First-principles data

At the r2SCAN meta-GGA level, orthorhombic Mg3Rh2Pd (#65) (remark: metallic, and in good metals electrons carry most of the heat) shows a bulk over shear modulus of 1.98, a longitudinal sound speed of 5.33 km/s, a transverse sound speed of 2.93 km/s, a mean sound speed of 3.27 km/s, a Debye temperature of 395 K and a minimum lattice thermal conductivity of 1.0 W/(m K).

According to r2SCAN+U, monoclinic Mg2NiWO6 (#14) has a quadrupole coupling size (Ni) of 16.5 MHz, a highest NQR line (Ni) of 8.84 MHz, a field gradient Vzz (W) of 9.76 ×10²¹ V/m² and a field gradient's asymmetry (W) of 0.82.

At the r2SCAN+U+rVV10 level, orthorhombic VF4 (#53) shows an electron mass within layers of 21 m_e, an electron density of states mass of 23 m_e, an effective density of conduction states at 300 K of 2.8e+21 per cm³, a distance to the next conduction band of its spin of 0.00 eV, a hole mass of 10 m_e and a hole mass within layers of 7.0 m_e.

At the r2SCAN+U level, triclinic LiTiO2 (#2) shows a shear modulus of 66.2 GPa, a Young's modulus of 166 GPa, a Poisson ratio of 0.26, a density of 3.80 g/cm³, a hydrostatic bulk modulus of 112 GPa and a universal anisotropy index of 0.97. As measured, LiTiO2 (Fm-3m) has a density of 3.8 g/cm³ (powder, cubic, disordered Li and Ti).